With r2SCAN, we obtain for ordered HfTaSeTe₂.₅S₀.₅ (Cm) (remark: doubtful: it includes the strain energy of another functional's geometry) a mixing energy relative to HfTaSeTe₃ and HfTaSeS₃ in the Pm structure of -2.081 meV atom⁻¹.